{"compound": "NbAg₂", "space_group": "P6/mmm", "method": "the RPA on formation and cohesion (on r²SCAN's orbitals)", "RPA atomization energy per atom [eV/atom]": 3.92, "ACFDT-RPA formation energy [eV/atom]": 0.23}